{"formula": "subsurface N interstitial at the Al-terminated RuAl(100) surface", "case": "the most weakly bound atom of an adsorbed layer of 9.8 N atoms/nm² (7 per cell), with the others left on the surface, most stable site up to 2.15 Å deep", "xc": "RPBE on rescaled rev-vdW-DF2 geometries", "remark": "the same calculation in rev-vdW-DF2 missed its lab check on pure metals", "relative energy (on-surface nitrogen taken as zero) [eV]": 1.42}